When W 4-atom cluster on α-cristobalite SiO2(101) with 4.9 F per square nanometre (most stable cluster geometry obtained, surface reaction not included) is calculated with rev-vdW-DF2 (remark: the same calculation in r2SCAN+rVV10 missed its lab check; a much lower form may have been missed; rests on an intact structure that is metastable against reacting with the surface; a cluster changed between flat and heaped in this method), the binding energy per atom relative to isolated adatoms (positive = bound) is 4.26 eV, the E_f/atom, referenced to the bulk metal is 4.25 eV, the cluster binding energy per atom with respect to atoms in vacuum (> 0 if bound) is 4.48 eV and the E_2 + E_2 − EN (adsorbed clusters, N the total number of atoms) is 5.47 eV. We ran rev-vdW-DF2 with HSE06 band edges on Zn-site Pb in ZnInGaO4 (R3m) (using elemental reference phases for the atomic chemical potentials) (remark: not checked against measurements) and found that its formation energy for EF in the middle of the band gap is 1.24 eV and its preferred defect charge q with the electron chemical potential at mid-gap is 2 e.